monoclinic Zn2Cd3Te5 [Cm], (100) plane strained biaxially by -0.8%
functional: r2SCAN
elastic strain energy: 1.094 meV atom⁻¹
avg. in-plane stress (+ = tension): -0.588 GPa

FeIr3Ga2 [P4/mmm], +2% biaxial strain in the (110) plane, other dimensions held
functional: SevenNet-0 (machine-learned potential)
elastic strain energy: 17.04 meV atom⁻¹
avg. in-plane stress (+ = tension): 9.089 GPa

beta1-AlCu3, (110) plane strained biaxially by -0.75%
functional: SevenNet-0 (machine-learned potential)
elastic strain energy: 0.782 meV atom⁻¹
avg. in-plane stress (+ = tension): -1.367 GPa

orthorhombic CoMn2Si3 [Cmmm], under uniaxial strain of +4.5% in the [100] direction, other dimensions fixed
functional: r2SCAN
remark: doubtful
elastic strain energy: 23.93 meV atom⁻¹

tetragonal Al5Ni2RuCo2 [P4mm], under uniaxial strain of -4.5% in the [001] direction, other dimensions fixed
functional: SevenNet-l3i5 (machine-learned potential)
elastic strain energy: 20.23 meV atom⁻¹
uniaxial stress (+ tensile, − compressive): -12.38 GPa

tetragonal Pt5Rh [P4/mmm], +4.5% biaxial (001) strain at constant perpendicular cell length
functional: r2SCAN
remark: doubtful
elastic strain energy: 95.91 meV atom⁻¹

trigonal HgO [P3221], [11-20] axis strained uniaxially by -1%
functional: r2SCAN+D3(BJ)
elastic strain energy: 0.293 meV atom⁻¹
uniaxial stress (+ tensile, − compressive): -0.437 GPa

orthorhombic CoIr2Fe [Pmmn], +2% biaxial (001) strain at constant perpendicular cell length
functional: r2SCAN
remark: doubtful
elastic strain energy: 18.38 meV atom⁻¹
avg. in-plane stress (+ = tension): 10.72 GPa

cubic Cu4I3Cl [P-43m], (001) plane strained biaxially by -0.5%
functional: PET-OMAD-S+D3(BJ) (machine-learned potential)
elastic strain energy: 0.171 meV atom⁻¹
avg. in-plane stress (+ = tension): -0.236 GPa

cubic PbCsCl3, (001) plane strained biaxially by +0.5%
functional: PBEsol
elastic strain energy: 0.256 meV atom⁻¹
avg. in-plane stress (+ = tension): 0.315 GPa

Ca6MoWO12 [R-3], +2% uniaxial strain along [11-20]
functional: r2SCAN
elastic strain energy: 2.501 meV atom⁻¹
uniaxial stress (+ tensile, − compressive): 2.988 GPa

cubic BaZrO3 [Pm-3m], -3% biaxial strain in the (110) plane
functional: SevenNet-l3i5+D3(BJ) (machine-learned potential)
elastic strain energy: 27.30 meV atom⁻¹
avg. in-plane stress (+ = tension): -10.08 GPa